Calculated properties

formula  system  functional  remark  result
BuOH adsorbed on bare monoclinic WO3(001)  intact molecule, surface coverage 0.92 nm^-2  rev-vdW-DF2//r²SCAN+rVV10  -  adsorption energy, negative when adsorption is favourable -1.33 eV
WF$_{6}$(ads) on clean Mo(110)  intact molecule, surface coverage 0.89 nm^-2  r²SCAN+rVV10  this method missed its lab check; partly dissociated, with a bond stretched by over 18%; at best metastable, as a reacted form is lower in r2SCAN+rVV10  adsorption energy, negative when adsorption is favourable -2.85 eV
SF6 adsorbed on a free monolayer of MoS2, with one top S in 16 missing  coverage 0.72 per nm², intact  ωB97M-V//r²SCAN+rVV10  not checked against measurements  adsorption energy, negative when adsorption is favourable -0.32 eV
RuCp2 adsorbed on Ru(0001) precovered with 7.5 H per nm²  in-plane cell area 1.59 nm²  optB88-vdW//rev-vdW-DF2  the same calculation in rev-vdW-DF2 missed its lab check on clean surfaces  surface binding energy of the adsorbate, E$_{b}$ (negative if bound) -1.02 eV; change in adsorption energy relative to the clean surface (positive = weaker binding) 0.07 eV
BuPO3H2 adsorbed on amorphous Al2O3 with 7.2 OH per nm²  coverage 0.45 per nm², intact  HSE06-D3//r²SCAN+rVV10  not checked against measurements; one small patch, and a learned potential made the glass; the surface is metastable, as it has a lower form  adsorption energy, negative when adsorption is favourable -2.59 eV
TiCl4 adsorbed on fluorinated monoclinic HfO2(001), with 7.6 bridging F per nm²  coverage 0.95 per nm², intact  HSE06-D3//r²SCAN+rVV10  not checked against measurements; one of several forms of this termination; the surface is metastable, as it has a lower form  adsorption energy, negative when adsorption is favourable -2.26 eV
atomic Cl adsorbed on Si0.5Ge0.5(100), with OH on each dimer's Si and H on its Ge, on alternate sides of the row  surface concentration 0.82E14 cm-2  HSE06-D3//r²SCAN+rVV10  not checked against measurements; one random arrangement of the alloy; a bond of the surface opens  adsorption energy, negative when adsorption is favourable -2.31 eV; adsorption energy relative to ½ Cl$_{2}$ -1.00 eV
MoF$_{6}$ on the fluorinated β-Ga$_{2}$O$_{3}$(010) surface carrying 2.9 terminal and 8.7 bridging F atoms per nm²  intact molecule, surface coverage 0.73 nm^-2  ωB97M-V//r²SCAN+rVV10  not checked against measurements; the surface is metastable, as it has a lower form  adsorption energy, negative when adsorption is favourable -1.02 eV
SiMe3F adsorbed on β-Si3N4(0001) with 6.0 NH2 and 6.0 NH per nm²  intact molecule, surface coverage 0.67 nm^-2  rev-vdW-DF2//r²SCAN+rVV10  not checked against measurements  adsorption energy, negative when adsorption is favourable -0.37 eV
SO$_{2}$/NiSi(010) adsorption system, bare substrate, Pnma axes with b < a and b < c  intact molecule, surface coverage 0.89 nm^-2  vdW-DF2  not checked against measurements; the thin slab distorts; the surface is metastable, as it has a lower form  adsorption energy, negative when adsorption is favourable -2.36 eV
O$_{2}$ on α-cristobalite SiO$_{2}$(101) with 2.4 trimethylsiloxy and 2.4 OH groups per nm²  intact molecule, surface coverage 0.61 nm^-2  r²SCAN+rVV10  not checked against measurements; one of several forms of this termination; at best metastable, as a reacted form is lower in r2SCAN+rVV10  adsorption energy, negative when adsorption is favourable -0.21 eV
TaCl$_{5}$ adsorbate on a clean Cu$_{2}$O(111) substrate  intact molecule, surface coverage 0.81 nm^-2  rev-vdW-DF2//r²SCAN+rVV10  not checked against measurements; distant slab atoms move, so it may depend on the cell's size; the surface is metastable, as it has a lower form  adsorption energy, negative when adsorption is favourable -3.01 eV
atomic O adsorbed on clean Cu(100)  surface concentration 0.99E14 cm-2  rev-vdW-DF2  the same calculation in r2SCAN+rVV10 missed its lab check  adsorption energy, negative when adsorption is favourable -5.16 eV; adsorption energy relative to ½ O$_{2}$ -2.07 eV
MoO$_{2}$Cl adsorbed on the O-precovered (12.1 nm⁻²), Si-terminated (112) surface of tetragonal MoSi$_{2}$  in-plane cell area 1.24 nm²  RPBE//rev-vdW-DF2  the same calculation in rev-vdW-DF2 missed its lab check on clean surfaces; the surface itself rearranges; the layer rearranges into a higher form than its reference, and a lower one may exist; the layer has a lower arrangement that the search missed; may include a further rebuilding of the surface  surface binding energy of the adsorbate, E$_{b}$ (negative if bound) -0.32 eV; change in adsorption energy relative to the clean surface (positive = weaker binding) 3.22 eV
Ni(tmeda)Cl2 adsorbed on Ni(111)  tmeda: tetramethylethylenediamine  r²SCAN+rVV10//rev-vdW-DF2  the same calculation in rev-vdW-DF2 missed its lab check; may be bound too weakly, as this method favours another spin; some starts fell apart, so it may be short-lived  surface binding energy of the adsorbate, E$_{b}$ (negative if bound) -2.38 eV; E$_{form}$ (ref. Ni(s), CH$_{4}$(g), NH$_{3}$(g), HCl(g), H$_{2}$(g)) 2.69 eV
Sn(NMe2)4 adsorbed on bare amorphous InGaZnO4  intact molecule, surface coverage 0.86 nm^-2  RPBE-D3//r²SCAN+rVV10  not checked against measurements; one small patch, and a learned potential made the glass  adsorption energy, negative when adsorption is favourable -3.09 eV
MoCl$_{5}$ adsorbed on H-terminated Si(111), with one H on each top Si atom  intact molecule, surface coverage 0.87 nm^-2  HSE06-D3//r²SCAN+rVV10  not checked against measurements; the program warned about an electronic state; the gap nearly closes, so it's sensitive to the cell and method  adsorption energy, negative when adsorption is favourable -0.59 eV
CF2 adsorbed on fluorinated bixbyite Y2O3(111), with 3.1 bridging F per nm²  coverage 0.52 per nm², intact  ωB97M-V//r²SCAN+rVV10  not checked against measurements; at best metastable, as a reacted form is lower in r2SCAN+rVV10  adsorption energy, negative when adsorption is favourable -2.16 eV
H$_{2}$O$_{2}$ on F-terminated wurtzite ZnO(10$\bar{1}$0), 11.9 F per nm²  intact molecule, surface coverage 0.75 nm^-2  r²SCAN+rVV10  not checked against measurements; the surface is metastable, as it has a lower form  adsorption energy, negative when adsorption is favourable -1.18 eV
Rh(C2H4)2(acac) adsorbed on Rh(211)  acac: acetylacetonate  r²SCAN+rVV10//rev-vdW-DF2  the same calculation in rev-vdW-DF2 missed its lab check; the slab's lower magnetic state isn't used  surface binding energy of the adsorbate, E$_{b}$ (negative if bound) -3.37 eV; E$_{f}$ (vs. Rh(s), CH$_{4}$(g), H$_{2}$O(g), H$_{2}$(g)) 7.77 eV
CF$_{3}$CHO_ads on iridium (111)  -  optB88-vdW//rev-vdW-DF2  the same calculation in rev-vdW-DF2 missed its lab check  surface binding energy of the adsorbate, E$_{b}$ (negative if bound) -1.15 eV; E$_{form}$ using H$_{2}$O, CH$_{4}$, HF and H$_{2}$ gases as references 3.53 eV
EtOH adsorbed on bare anatase TiO2(101)  intact molecule, surface coverage 0.86 nm^-2  RPA@PBEsol//r²SCAN+rVV10  -  adsorption energy, negative when adsorption is favourable -1.06 eV
ZrCp(NMe2)3 adsorbed on bare MgO(100)  intact molecule, surface coverage 0.71 nm^-2  r²SCAN+rVV10  not checked against measurements; a bond of the surface opens  adsorption energy, negative when adsorption is favourable -1.24 eV
trifluoroacetylacetone (enol) adsorbed on bare Ge(100), with buckled dimers (p(2×2))  coverage 0.78 per nm², intact  RPBE-D3//r²SCAN+rVV10  the same calculation in r2SCAN+rVV10 missed its lab check  adsorption energy, negative when adsorption is favourable -0.90 eV